First-principles data

Formula & Space group & System & Method & Remark & Calculated bandgap [eV] \\
\hline
In3Al2P2As3 & Cm & - & SCAN & - & 1.0 \\
BaAg4Sb2 & P42/mnm & (100) surface, 8.5 Å film & r2SCAN+SOC & - & 0.0 \\
Ta2PtNiCu2Al2 & P-4m2 & - & HSE06 & - & 0.0 \\
FeNiCu$_2$ & P4mm & - & PBEsol & - & 0.0 \\
MgLaCuP$_2$(11$\bar{2}$0) & P3m1 & thickness t = 8.2 Å & r²SCAN & - & 1.0 \\
NaB$_6$C & Amm2 & - & HSE12s & - & 2.3 \\
GdPdSb & - & film with its surfaces parallel to the (10$\bar{1}$0) planes, ~8 Å thick, outermost Pd replaced by Pt & HSE06 & - & 0.0 \\
V4AuAsN2 & P-6m2 & (11-20) surface, 6.0 Å film & HSE06 & - & 0.0 \\
Y$_6$Al$_2$O(111) & Fm$\bar{3}$m & thickness t = 5.5 Å & HISS & - & 0.0 \\
Sr$_2$AgGa(010) & Amm2 & thickness t = 9.1 Å & HSE06 & - & 0.0 \\
Cd3SSeTe & Cc & - & HSE06 & - & 1.5 \\
Ca$_3$Ag$_2$Zn(101) & P4/mmm & thickness t = 10.3 Å & LDA & - & 0.0 \\
ZrMoN2 & Pnma & (010) surface, 4.5 Å film & r²SCAN & - & 0.0 \\
Sr$_3$Ga$_2$O$_6$(101) & I4/mmm & thickness t = 7.6 Å & PBEsol & - & 1.6 \\
hexagonal perovskite CsVCl$_3$(11$\bar{2}$0) & - & thickness t = 10.8 Å & HISS & not the ground state & 3.8 \\
Pb2Sn4S3Se3 & P-3m1 & (10-10) surface, 7.2 Å film & r²SCAN & - & 0.6 \\